First-principles data

Compound	Case	Functional	Nearest-neighbor distance from adsorbate Ru to surface Ru [Å]	Shortest C–Ru bond length between adsorbate and surface [Å]	r(Ru–C) within the adsorbate [Å]	Carbon–carbon bond length in the adsorbate [Å]
Ru(tmm) adsorbed on Ru(0001)	tmm: trimethylenemethane	rev-vdW-DF2	2.31	2.19	2.12	1.47